HSE06 on r2SCAN geometries predicts that an O atom (of a hydroxyl; neighbours Ga at 1.94 Å (which has 5 O), In at 2.31 Å (6 O); H at 0.968 Å; 0.97 Å from the defect) at interstitial H (charge +1; as a hydroxyl; nearest metals Ga at 2.4 Å, Ga at 2.6 Å, In at 2.8 Å, In at 3.1 Å and Zn at 3.3 Å) in a-InGaZnO4 (low density, 5.24 g/cc) (remark: such values missed their lab check; a learned potential made the glass; includes a lasting rearrangement of the glass) has a C_Q (e²qQ/h) of ¹⁷O of -6.77 MHz and an asymmetry parameter η of the electric field gradient tensor of 0.87.
HSE06 hybrid DFT gives C_O-Sc_Hf in monoclinic hafnium oxide (P21/c) (charge +1, spin 1, on the O site with 3 Hf at a mean 2.08 Å, about C1 symmetry, nucleus: C with 1 O at 1.32 Å, 1 Sc at 2.31 Å and 2 Hf at 2.45 to 2.46 Å, part of the defect and with the most spin) (remark: the ground state is unsure) a smallest-magnitude principal value of the ¹³C hyperfine tensor of -12.3 MHz, an A(¹³C) principal value (second largest in magnitude) of 73.3 MHz, a ¹³C hyperfine tensor eigenvalue with the largest absolute value of 87.1 MHz and a core-polarization correction to the ¹³C Fermi-contact hyperfine coupling of -67.3 MHz.
r2SCAN+rVV10//rev-vdW-DF2 gives the reaction MoO(OH)Cl2* → MoOCl2* + OH* on Mo/Si-terminated tetragonal MoSi2(110) (remark: the same calculation in rev-vdW-DF2 missed its lab check) an E_a from the adsorbed reactant of 0.69 eV.
transition-state theory on rev-vdW-DF2 on r2SCAN+rVV10 geometries gives one triplet O2 molecule in a-Nb2O5 (remark: not checked against measurements; a learned potential made the glass; the search can miss sites where the gas takes an electron or reacts; uncertain by an order of magnitude or more; a real film may be far more permeable; in some cells what the saddle joins is unconfirmed, or the top is approximate, as no saddle converged, or a lower path may be missing) a common logarithm of the infinite-dilution permeability in mol m⁻¹ s⁻¹ Pa⁻¹ at T = 25 °C (median of 5 supercells) of -42.9, a common logarithm of the infinite-dilution permeability in mol m⁻¹ s⁻¹ Pa⁻¹ at T = 200 °C (median of 5 supercells) of -32.9 and a common logarithm of the infinite-dilution permeability in mol m⁻¹ s⁻¹ Pa⁻¹ at T = 400 °C (median of 5 supercells) of -27.7.
PW6B95-D3(BJ)//ωB97X-D3(BJ) gives the protonolysis reaction Zr(CH3O)Cl3(g) + CH3OH(g) → Zr(CH3O)2Cl2(g) + HCl(g) (remark: the same calculation in ωB97M-V missed its lab check on transition metals' reaction enthalpies) a ΔH_rxn at 298 K of 9.9 kJ mol⁻¹.
r2SCAN on HSE06 geometries predicts that La on Zr's site next to Y on Zr's site in monoclinic ZrO2 (P21/c) (charge -1, spin 1/2, about C1 symmetry, nucleus: La with 7 O at 2.26 to 2.45 Å, part of the defect, 2.31 Å from the atom with the most spin) (remark: this charge is never the stable one) has an integrated spin magnetization in the atom's Voronoi volume of 0.033 electrons.
DFT (PBEsol) gives Al-for-Si substitution at the fluorite NiSi2 Σ3 (111)[1-10] STGB (one solute atom per 0.88 nm²) (remark: not checked against measurements) an energy change on moving the solute from a substitutional site in bulk NiSi2 to the most stable segregation site of 0.47 eV.
r2SCAN with a full core hole gives an O atom (neighbours Ga at 1.84 Å (which has 4 O), Ga at 1.91 Å (4 O), Ga at 1.94 Å (3 O); 2.43 Å from the defect) at an O vacancy (charge 0; the missing O was bonded to 2 In and 1 Ga; nearest metals Ga at 1.4 Å, In at 2.1 Å, In at 2.5 Å, Ga at 2.9 Å and Ga at 3.3 Å) in a-InGaO (In:Ga = 1:2) (1 eV broadening, energy scale calibrated to ZnO's measured peak) (remark: not checked against measurements; a learned potential made the glass) an absolute height of the 1st of 2 peaks in the oxygen K-edge absorption spectrum of 1.22 Mb and a σ_peak (O K-edge, 2nd of 2 peaks) of 1.09 Mb.
LAK ΔSCF on r2SCAN geometries predicts that an O atom (neighbours Zn at 1.97 Å (which has 4 O), In at 2.12 Å (6 O), In at 2.21 Å (6 O), In at 2.29 Å (3 O); 3.16 Å from the defect) at an O vacancy (charge 0; the missing O was bonded to 3 In; nearest metals In at 1.6 Å, In at 1.9 Å, In at 2.1 Å, In at 3.6 Å and In at 3.6 Å) in a-InZnO (In:Zn = 5:1) (remark: not checked against measurements; a learned potential made the glass) has an O 1s binding energy relative to the average for oxygen in the defect-free film of 0.58 eV.
r2SCAN+rVV10 gives In-substituted Zn0.67Mg0.33O in the zinc blende structure, 12.5% of cation sites, charge-balanced by empty cation sites (6.25% of cation sites) (stress-free, one quasi-random Zn23Mg16In6O48 cell) an effective coordination number of Zn of 3.9, an average bond distance of Zn to its bonded neighbors of 1.967 Å, an effective coordination number of Mg of 4.0, an average bond distance of Mg to its bonded neighbors of 1.962 Å, an effective coordination number of In of 4.3 and an average bond distance of In to its bonded neighbors of 2.092 Å.
ωB97X-D3(BJ) (ωB97X-V for some structures) gives the gas-phase ligand-exchange reaction MoHCl4 + SiH4 → MoH2Cl3 + SiH3Cl an activation entropy at 298 K and 1 bar relative to the separated reactants on the doublet surface of -158.4 J/(mol K) and a change in zero-point energy on going from the free reactants to the doublet transition state of 7.4 kJ mol⁻¹.
HISS gives vacant O site near the junction of SiO2 with the (111) surface of Si (2.2 Å into the amorphous SiO2 from interface 2, at a site bonded to 2 Si, Fermi level at the VBM of Si, against O2 molecules) (remark: one site in one model; the carrier is trapped on other atoms nearby; its rebonding leaves an atom further out short of a bond; not checked against measurements) a formation energy, charge state +1 of 6.16 eV.